Calculations on the aqueous conversion of [Cu(SO4)(OH)(H2O)3]⁻ (square pyramidal, doublet, ligand bound by 1 sulfuryl O) to [Cu(SO4)(OH)(H2O)2]⁻ (square pyramidal, doublet, ligand bound by 2 sulfuryl O) (balanced by liquid water; ligand, in any protonation state: sulfate) with PBE0-D3(BJ)/SMD//B3LYP-D4 with no outer waters (remark: not checked against measurements) yield a ΔG⦵ at 25 °C of -0.3 kJ mol⁻¹.
Calculations on the gas-phase ion-pair formation e⁻ + Zr(NMe2)(OH)2 → Zr(NMe2)(OH)⁺ + OH⁻ + e⁻ with r²SCAN-D4//ωB97X-D3(BJ) (remark: not checked against measurements) yield a thermochemical threshold at 0 K of 9.60 eV.
Calculations on (benzene)(1,3-cyclohexadiene)ruthenium adsorbed on a full inhibitor layer of acetylacetone (enol) (bound by Hacac → C5H7O2* + ½ H2; 2.5 per nm²), less one molecule per cell, on clean (0001) surface of ruthenium (1.57 nm² surface unit cell) with optB88-vdW//r²SCAN+rVV10 (remark: not checked against measurements) yield an E<sub>ads</sub> of the molecule (negative = bound) of -0.99 eV.
With CCSD(T) with measured sublimation enthalpies and rev-vdW-DF2's formation energy of the solid, we obtain for the deposition of NiSi<sub>2</sub>(s) from Ni(CO)<sub>4</sub>(g) and 2 SiH<sub>3</sub>CH<sub>3</sub>(g), releasing 4 CO(g), 2 H<sub>2</sub>(g) and 2 CH<sub>4</sub>(g) a ΔH(298 K) of reaction of -0.15 eV.
With ωB97X-D3(BJ), we obtain for gaseous Ir(acac)3 (name: tris(acetylacetonato)iridium) a zero-point energy of 9.369 eV.
With binary-encounter-Bethe (BEB) theory on Hartree-Fock orbitals with an ωB97M-V threshold, we obtain for gaseous TiCl3(NC4H8) (name: trichloro(pyrrolidino)titanium) (remark: not checked against measurements; Hartree-Fock's electronic state may differ from DFT's) an electron-impact ionization rate constant (Maxwellian EEDF, T<sub>e</sub> = 2 eV) of 3.7e-16 m³/s, an electron-impact ionization rate constant (Maxwellian EEDF, T<sub>e</sub> = 3 eV) of 3.5e-15 m³/s, an electron-impact ionization rate constant (Maxwellian EEDF, T<sub>e</sub> = 5 eV) of 2.6e-14 m³/s and an electron-impact ionization rate constant (Maxwellian EEDF, T<sub>e</sub> = 10 eV) of 1.5e-13 m³/s.
With CCSD(T)//ωB97X-D3(BJ), we obtain for gaseous Sb(CF3) (name: (trifluoromethyl)antimony) (remark: not checked against measurements) an IP_vert of 9.07 eV, an adiabatic IP of 9.09 eV, an electron affinity (vertical) of 1.72 eV, an adiabatic electron affinity EA_ad of 1.82 eV and an anion vertical electron detachment energy (VEDE) of 1.88 eV.
Calculations on slip by [100] on (010) in niobium arsenide in #109 (interplanar spacing 1.73 Å at the slip plane) with PBEsol on r²SCAN geometries (remark: not checked against measurements) yield a γ<sub>usf</sub>, relaxed parallel as well as perpendicular to the slip plane of 2129 mJ/m².
With rev-vdW-DF2, we obtain for the reaction Co(CO)3(NO)* → Co(CO)3* + NO* on Si-terminated CoSi2(111) precovered with 2.7 O per nm² (1.12 nm² cell) (remark: this method missed its lab check on clean surfaces' barriers; the surface itself rearranges; the clean surface's value is doubtful; DFT didn't follow the whole path) a difference in gas-referenced transition-state energy between the covered and clean surfaces (covered − clean) of 0.12 eV.
Calculations on the aqueous equilibrium [Ga(C2H3N3)(H2O)5]³⁺ + C2H3N3 ⇌ [Ga(C2H3N3)2(H2O)4]³⁺ + H2O (ligand, in any protonation state: 1,2,4-triazole) with r²SCAN-D4/SMD//B3LYP-D4 with no outer waters (remark: the same calculation in ωB97M-V/SMD missed its lab check; the method's mean absolute error on like measurements is 8.8 log units) yield a log10 K<sub>assoc</sub> at T = 25 °C of 2.8.
With r²SCAN+rVV10, we obtain for a shorted capacitor of polar (Pca21) Hf0.5Zr0.5O2 (001) between W(110) electrodes (8 cation planes thick, ordered alloy, bcc W strained to fit the film, abrupt single-domain model, polarization counted from cubic fluorite, with 1/6 O added for each outermost cation at its top interface, polarized away from the top interface, at the interface that the polarization points toward) (remark: not checked against measurements) an O(film)–W(electrode) contacts per unit interface area of 8.8 per nm², a minimum O(film)–W(electrode) interatomic distance d<sub>min</sub> of 2.02 Å, an average O(film)–W(electrode) contact distance of 2.09 Å, a Zr(film)–W(electrode) contacts per unit interface area of 15.1 per nm², a minimum Zr(film)–W(electrode) interatomic distance d<sub>min</sub> of 2.81 Å and an average Zr(film)–W(electrode) contact distance of 3.25 Å.
With BEEF-vdW on rescaled rev-vdW-DF2 geometries, we obtain for substitutional B on the Ni site 0.7 Å below the Ni-terminated δ-Ni<sub>2</sub>Si(100) surface (unit cell with b < a < c) (remark: the same calculation in rev-vdW-DF2 missed its lab check on pure metals; the clean slab may be magnetic) an energy to replace one nickel atom with boron, referred to gaseous BH<sub>3</sub> less 3/2 H<sub>2</sub> and to ferromagnetic solid nickel of 0.34 eV.
Calculations on V_O defect in the interface region of HfO<sub>2</sub> on Si(001) (in a-HfO<sub>2</sub> at a distance of 3.8 Å from interface 1, where the upper Si(001) surface meets HfO<sub>2</sub>, at a position bonded to 4 Hf) with HSE (remark: one site in one model; one charge is only metastable; this method missed its lab check) yield a vertical (Franck–Condon) transition level from charge state 0 to +1, above E<sub>V</sub> of Si of 0.62 eV, a relaxation energy after the vertical transition from charge 0 to +1 of 1.19 eV and a mass-weighted distortion ΔQ (+1/0) of 5.1 amu^½ Å.
Calculations on HfCl4 adsorbed on a full inhibitor layer of pyridine (bound by pyridine → C5H4N* + ½ H2; 4.6 per nm²) on clean (110) surface of molybdenum (10 Pa gas pressure, 1.54 nm² cell) with transition-state theory on rev-vdW-DF2//r²SCAN+rVV10 (remark: not checked against measurements; with estimated vibrations) yield a base-10 logarithm of the equilibrium fractional coverage of the intact adsorbate at 250 °C, without reactions of -11.1.
With harmonic transition-state theory on rev-vdW-DF2, we obtain for the reaction CHCHO* → HCO* + CH* on Co(0001) (remark: this method missed its lab check on barriers) a log₁₀ of the forward rate constant k<sub>f</sub> (s⁻¹) at 200 °C of 6.1, a log₁₀ of the forward rate constant k<sub>f</sub> (s⁻¹) at 300 °C of 7.3, a log₁₀ of the forward rate constant k<sub>f</sub> (s⁻¹) at 400 °C of 8.2 and a common logarithm of the rate constant of the back reaction in s⁻¹ per site, at 300 °C and unit coverages of 8.7.
With HSE, we obtain for a Ta<sub>Al</sub> center in aluminum antimonide (remark: spin-orbit coupling matters here, and is left out; less sure for a partly filled d or f shell; a charge may not be stable) a trap level E<sub>t</sub> − E<sub>v</sub> (0/−) of 1.62 eV, a trap depth E<sub>c</sub> − E<sub>t</sub> (0/−) of 0.13 eV, a trap level E<sub>t</sub> − E<sub>v</sub> (−/2−) of 1.70 eV and a trap depth E<sub>c</sub> − E<sub>t</sub> (−/2−) of 0.06 eV.
With transition-state theory on r²SCAN+rVV10, we obtain for the reaction MoO2Cl2 → MoO2Cl* + Cl* at a full inhibitor layer of ethanol (bound by EtOH → C2H5O* + ½ H2; 4.7 per nm²) on bare Cu(111) (1.48 nm² cell, gas at 10 Pa) (remark: not checked against measurements; the product can fall back, so it assumes a further step that takes 1 s; with estimated vibrations) a log10 of the net rate per site in s⁻¹ at 250 °C, ignoring competing reactions of 1.8, a log10 of the net rate per site in s⁻¹ at 400 °C, ignoring competing reactions of 1.5 and a log10 of the net rate per site in s⁻¹ at 550 °C, ignoring competing reactions of 0.1.
With ωB97X-D3(BJ), we obtain for gaseous ZrEtCl2⁻ (singlet, rearranged, anion of: dichloro(ethyl)zirconium) (remark: a ground state's spin is unsure) a net atomic charge of zirconium in the Hirshfeld scheme of 0.06 e and a Hirshfeld atomic charge of each Cl of -0.35 e.
With DD-PBE0, we obtain for F on O's site in amorphous In-Ga-Zn oxide (In:Ga:Zn = 10:1:1) (at an O site originally bonded to Ga at 1.87 Å, In at 2.19 Å, In at 2.31 Å, Fermi level at the conduction band minimum, against ½F2 and ½O2) (remark: a learned potential made the glass; not checked against measurements; one site in one model; includes a lasting rearrangement of the glass) a charged-state formation energy (q = -1) of 1.20 eV.
With rev-vdW-DF2//r²SCAN+rVV10, we obtain for ethanol adsorbed on AlN(0001) with three NH<sub>2</sub> and one NH<sub>3</sub> per four surface Al atoms (1.00 nm² surface unit cell) (remark: not checked against measurements; the polar slab has an unscreened field) an E<sub>ads</sub> of the molecule (negative = bound) of -0.42 eV.
With HISS, we obtain for regular network Al-O bond near the interface of a-InGa<sub>3</sub>Zn<sub>2</sub>O<sub>8</sub> with an a-Al<sub>2</sub>O<sub>3</sub> overlayer (0.1 Å into the amorphous InGa3Zn2O8 from interface 1, total charge 0, reaction: among the atoms of Al-O + H2, a step that breaks In-O and H-H and forms In-H, Zn-O and O-H) (remark: one path at one site in one model; a more direct path may be much lower; not checked against measurements) a TS energy referenced to the separated reactants, neutral site and gas-phase H<sub>2</sub> of 2.25 eV.
Calculations on the reaction O-H* + HfCp2Me2 → O-Hf(C5H5)2Me* + CH4 (HfCp2Me2 = bis(cyclopentadienyl)dimethylhafnium) at a full inhibitor layer of bis(dimethylamino)dimethylsilane (bound by SiMe2(NMe2)2 + H* → SiC4H12N* + C2H7N; 1.7 per nm²), less one molecule per cell, on a-HfO<sub>2</sub> slab with 6.7 surface OH per nm² (1.19 nm² surface unit cell) with rev-vdW-DF2//r²SCAN+rVV10 (remark: not checked against measurements; one patch of a glass that a learned potential made) yield an E<sub>TS</sub> − E(separated reactants) of 0.08 eV, an activation barrier from the adsorbed state of 1.08 eV, a ΔE<sub>TS</sub>, inhibited minus uninhibited surface, each at its best site of 0.35 eV, a ΔE<sub>rxn</sub> (separated reactants → adsorbed products) of -2.14 eV and an overall energy change of reaction from isolated reactants to isolated products of -1.94 eV.
With ωB97M-V/SMD//B3LYP-D4, we obtain for the intermediate in the aqueous oxidation of the Si-Si bond of SiHF-Si on an edge of a ten-atom cage cut from silicon and capped with H, as on a (100) face (a cluster model of silicon) by HO2⁻ (3 further explicit waters, etchant at 1 mol/L, multistep oxidation; at this point: adduct) a WBI of the Si–Si bond to the leaving group of 0.93, a q<sub>IAO</sub>(central Si) of 0.79 e, an IAO charge on the leaving Si of 0.01 e and a Wiberg bond index (WBI) for the new Si-O bond of 0.47.
Calculations on a Si vacancy near the interface of SiO2 on Si(001) under 1.5% biaxial tension (7.6 Å into Si from interface 1, 4-fold Si-coordinated site) with HSE (remark: one site in one model; shallow levels aren't counted) yield a ground-state charge state in the p-type limit (E<sub>F</sub> at the Si VBM) of 1 e and a stable charge q with the Fermi energy at the bottom of the Si conduction band of -1 e.
With rev-vdW-DF2, we obtain for the reaction SiICH3* → SiCH3* + I* on Si-terminated TiSi(210) (axes b < c < a) (remark: this method missed its lab check) an E<sub>TS</sub> − E<sub>IS</sub>, with the adsorbed reactant as initial state of 0.17 eV.
With HSE06-D3(BJ)//r²SCAN+rVV10 with a ωB97M-V cluster correction, we obtain for the etch step (*Ge)2(*GeCl)GeCl + HCl(g) → (*Ge)2GeCl2 + *GeHCl (HCl breaking the Ge-Ge dimer bond) on Ge(100)-(2×1):Cl with one Cl on each dimer atom (surface unit cell of 1.28 nm²) (remark: not checked against measurements) an adsorption energy of the unreacted molecule (negative = exothermic) of -0.15 eV and a ΔE<sub>rxn</sub> (separated reactants → product) of 0.08 eV.
With r²SCAN+rVV10, we obtain for Pca2₁ ZrO<sub>2</sub> with Sr on 3.12% and W on 3.12% of the cation sites (stress-free, Zr<sub>30</sub>SrWO<sub>64</sub> SQS supercell, one configuration) a volume per cation site of 34.17 Å³ and a mean polar displacement of the anions from their fluorite sites of 0.282 Å.
With rev-vdW-DF2, we obtain for the decomposition of chemisorbed or physisorbed TiCl<sub>3</sub> to surface-bound TiCl<sub>2</sub> and Cl on N/Ti-terminated TiN(100) (remark: this method puts whole depositions too far uphill) a ΔE<sub>rxn</sub> (species adsorbed separately) of 0.54 eV.
Calculations on a two-atom system of uncharged O and Mg in free space (lowest state found, impact parameter b = 0, vs. E<sub>cm</sub>) with scalar-relativistic CCSD(T) (remark: not checked against measurements) yield a closest-approach distance at 3 eV of 1.300 Å, a closest-approach distance at 10 eV of 1.158 Å, a closest-approach distance at 30 eV of 0.961 Å, a closest-approach distance at 100 eV of 0.674 Å, a closest-approach distance at 300 eV of 0.4763 Å and a closest-approach distance at 1000 eV of 0.3029 Å.
Calculations on polar orthorhombic (Pca21) HfO2 with Ce on 18.8% of the cation sites (stress-free, one quasi-random Hf26Ce6O64 cell, single domain, axis 1 the long one and 3 along the polarization as counted from fluorite) with r²SCAN+rVV10 yield a clamped-ion term e33^(0) of 0.60 C/m², an internal-strain contribution to the piezoelectric constant e33 of -2.14 C/m² and an elastic constant C33 without internal-strain relaxation of 428 GPa.
With r²SCAN on r²SCAN+rVV10 geometries, we obtain for a surface Si atom (bonded to 2 Si and 4 Ti, and to O and Mo of the adsorbate; 0.2 Å below the adsorbate-free surface's top heavy atom) beside reacted MoO2Cl2 (split into ClMoO2 (on Si and Ti) and Cl (on Ti)) on clean (001) face of TiSi<sub>2</sub> in the C54 structure (at a coverage of 0.64/nm²) (remark: the thin slab distorts; the surface is metastable, as it has a lower form; other products may be lower) a Si Bader charge (ground state) of 0.34 e and a Bader charge of Si with the core hole (hole charge included) of -0.46 e.
Calculations on a Si atom (bonded to 4 C at 1.79 to 1.94 Å; 1.8 Å from the defect's centre; 1.1 Å into the 4H-SiC from the interface) at a C dangling bond (backed by three Si) (charge -1; 1.2 Å into the 4H-SiC from the interface) in a stack of 4H-SiC(1-100) with an overlayer of SiO<sub>2</sub> with HSE (remark: one small model of the interface) yield a ground-state IAO charge of Si of 1.06 e.